DFT results

compound  method  nearest surface Si distance from adsorbate Ti [angstrom]  nearest-neighbor distance from adsorbate Ti to surface Ti [angstrom]  nearest surface Ti distance from adsorbate N [angstrom]  longest intra-adsorbate Ti-N bond length [angstrom]  longest intra-adsorbate C-N bond length [angstrom]  length of the Ti–Cl bond in the adsorbed state [angstrom]
Ti(N(CH3)2)2Cl adsorbed on Si/Ti-terminated C54-TiSi2(131) (axes a < b < c)  rev-vdW-DF2  2.61  3.04  2.10  2.12  1.49  2.27